HSE06-D3(BJ)//r²SCAN+rVV10 run on stepped Si(001)-(2×1) with rebonded SB steps, H-terminated except at the reaction site, reaction Br* + H* → HBr(g) (recombinative desorption) at the two atoms of the upper terrace's last dimer (Si-Br and Si-H), 4.73 nm² surface cell (remark: not checked against measurements; a structure isn't fully relaxed) finished: net reaction energy to the desorbed, separated products = 3.01 eV
optB88-vdW//rev-vdW-DF2 run on reaction CH3C(O)2CHC(CH)O* + O* → CH3C(O)2CHC(C)O* + OH* on the Rh(100) surface (remark: not checked against measurements) finished: reaction energy with each species adsorbed separately = -0.02 eV
RPBE//r²SCAN+rVV10 run on otherwise clean AlAs(110), reaction SiH3* → SiH2* + H* (decomposition of an adsorbed fragment; the group's H moves to a surface Al atom that is two bonds from its site, and its Si atom bonds to a surface As atom that is three or more bonds from its site) at two bonded surface atoms (Al-SiH3 and As-H), 1.36 nm² cell (remark: not checked against measurements) finished: reaction energy = 0.21 eV, reaction energy (to the product, at the best site found) = 0.04 eV
optB88-vdW//rev-vdW-DF2 run on bond scission in Ir(CH2CCH2)(CO)3* to give Ir(CO)3* and CH2CCH2* on Ir(111) with a pre-existing CH3C adlayer of density 6.2 nm⁻², surface cell area 1.61 nm² (remark: this method puts whole depositions too far uphill; an adsorbed state may be short-lived) finished: reaction energy with each species adsorbed separately = -0.68 eV
HSE06-D3(BJ)//r²SCAN+rVV10 run on otherwise clean InN(10-10) surface, reaction AlCl3(g) + NH2* → NH(AlCl2)* + HCl(g) (exchange with a surface group; the two bonds swap partners) at a surface In atom, H* on an N next to the site, 1.61 nm² cell (remark: not checked against measurements; other bonds change too; the surface rearranged as it relaxed) finished: E(separated products) − E(separated reactants) = -1.86 eV, reaction energy ΔE, separated reactants → adsorbed products (before desorption) = -2.79 eV, desorption energy E_des (gaseous product) = 0.92 eV
RPBE//rev-vdW-DF2 run on Co/Si-terminated CoSi2(110): SiI2OC(CH3)(CHC(CH3)(O))* -> acac* + SiI2*, acac: acetylacetonate (remark: not checked against measurements; an adsorbate has partly split) finished: reaction energy with each species adsorbed separately = -0.04 eV
rev-vdW-DF2 run on the reaction CNH* → CN* + H* on Pt(111) (remark: not checked against measurements) finished: reaction energy with each species adsorbed separately = 0.56 eV
RPBE//rev-vdW-DF2 run on the reaction CH* → C* + H* on Al-terminated γ-TiAl(110) precovered with 15.3 Al per nm², 1.37 nm² cell (remark: not checked against measurements) finished: reaction energy with each species adsorbed separately = -0.10 eV
rev-vdW-DF2 run on reaction ZrCp2* → Zr(cyclo[CCHCHCHCH])(Cp)* + H* on Al-terminated D023-ZrAl3(110) (remark: this method puts whole depositions too far uphill; an adsorbate's ring lies on the surface, and has nearly left its metal) finished: reaction energy with each species adsorbed separately = -0.34 eV
optB88-vdW//rev-vdW-DF2 run on elementary step SiClF2* → SiF2* + Cl* on the Si-terminated (210) surface of HfSi (cell with b < c < a) (remark: not checked against measurements) finished: reaction energy with each species adsorbed separately = -0.07 eV
rev-vdW-DF2 run on dissociation of SiHBr2* into SiHBr* and Br* on Si-terminated hexagonal MoSi2(10-11) (remark: not checked against measurements; the surface itself rearranges; a bond is so stretched that an adsorbate may be little more than its pieces) finished: reaction energy with each species adsorbed separately = -0.54 eV
rev-vdW-DF2 run on elementary step SiIN(C(CH3)(NCH(CH3)2))(CH(CH3)2)(ads) → iPr-amd(ads) + SiI(ads) on NiSi(010) with Ni/Si termination, indexed with axes b < a < c, iPr-amd: N,N'-diisopropylacetamidinate (remark: not checked against measurements) finished: reaction energy with each species adsorbed separately = -0.73 eV
r²SCAN+rVV10//rev-vdW-DF2 run on reaction Al(CH3CH(CH2)CH3)2(dmap)* → Al(CH3CH(CH2)CH3)(dmap)* + CH3CH(CH2)CH3* on Al-terminated NiAl(100), dmap: 1-dimethylamino-2-propoxide (remark: this method puts whole depositions too far uphill) finished: reaction energy with each species adsorbed separately = -0.66 eV
r²SCAN+rVV10 run on chlorinated m-HfO2(-111) with 9.2 Cl/nm², ligand transfer Cl* + HCOOH → HCOO* + HCl, which hands HCOO to a top Hf atom (originally bonded to 4 O and 3 Cl), 1.31 nm² surface cell (remark: not checked against measurements; includes the strain of a crowded layer) finished: overall reaction energy for the lowest-energy surface structure found, separated reactants to separated products = -0.47 eV
RPBE//rev-vdW-DF2 run on Rh(PF3)2* dissociating into Rh(PF3)* and PF3* on Si-terminated RhSi (MnP type) (011) (indexed with b < a < c) precovered with 12.6 Si per square nanometre, surface cell area 1.58 nm² (remark: this method puts whole depositions too far uphill; the search may have missed a lower arrangement of the layer) finished: reaction energy with each species adsorbed separately = 0.02 eV
optB88-vdW//rev-vdW-DF2 run on reaction iPr-amd* → CH3CH(CH3)NC(CH3)NC(CH3)CH3* + H* on Al/Cu-terminated θ-CuAl2(101), iPr-amd: N,N'-diisopropylacetamidinate (remark: not checked against measurements) finished: reaction energy with each species adsorbed separately = 0.29 eV
rev-vdW-DF2 run on dissociation of adsorbed Al(CH3CH(CH2)CH3)F2 into adsorbed AlF2 and adsorbed CH3CH(CH2)CH3 on Al/Ru-terminated RuAl(110) (remark: this method puts whole depositions too far uphill) finished: reaction energy with each species adsorbed separately = -0.28 eV
rev-vdW-DF2 on r²SCAN+rVV10 geometries run on amorphous SiOCN network in which 11% of the atoms are hydrogen (simulation cell Si40O40N18C10H14), reaction Si-C + H2S → Si-SH + H-C of one molecule with one Si-C bond, average of 3 typical bonds (remark: the same calculation in r2SCAN+rVV10 missed its lab check on reaction energies; the glass is a bond-switching model; many such bonds gave no path) finished: overall reaction energy from the free gas molecule and guest-free glass to the product (negative if downhill) = 0.81 eV
rev-vdW-DF2 run on SiClI* dissociation into SiCl* + I* on ScSi(010) (Sc/Si termination, c < a < b setting) (remark: not checked against measurements; a bond is so stretched that an adsorbate may be little more than its pieces) finished: reaction energy with each species adsorbed separately = -1.50 eV
optB88-vdW//rev-vdW-DF2 run on AlH(CH2CHCH2)* → AlH* + CH2CHCH2* on Al-terminated Ni2Al3(10-11) (remark: this method puts whole depositions too far uphill) finished: reaction energy with each species adsorbed separately = -0.38 eV
optB88-vdW//rev-vdW-DF2 run on the reaction Si3H8* → SiH3SiH2* + SiH3* on Si-terminated C54-TiSi2(111) precovered with 3.7 N(CH3)2 per nm², 1.36 nm² cell (remark: not checked against measurements; an adsorbed state may be short-lived; it may split as it lands) finished: reaction energy with each species adsorbed separately = 0.12 eV
r²SCAN+rVV10//rev-vdW-DF2 run on reaction CH* → C* + H* on Co/Si-terminated CoSi(100) precovered with 15.4 Si per nm², surface cell area 1.17 nm² (remark: not checked against measurements; the surface itself rearranges; the layer rearranges into a higher form than its reference, and a lower one may exist; the slab's lower magnetic state isn't used) finished: reaction energy with each species adsorbed separately = 0.72 eV
RPBE//rev-vdW-DF2 run on splitting of surface-bound N2H4 into 2 surface-bound NH2 fragments on the (321) face of molybdenum already carrying 3.6 N(CH3)2 per square nanometer, surface cell area 1.11 nm² (remark: not checked against measurements) finished: reaction energy with each species adsorbed separately = -2.96 eV
rev-vdW-DF2//r²SCAN+rVV10 run on Pd(111) with a terrace Br coverage of 3.8 nm⁻², etch step *PdBr + *Br → PdBr2(g) (the Pd is an adatom, and takes Br from the terrace), 1.05 nm² surface cell (remark: not checked against measurements; its electronic state is in doubt) finished: reaction energy excluding product desorption = -0.34 eV, reaction energy to the most stable adsorbed product state found = -0.41 eV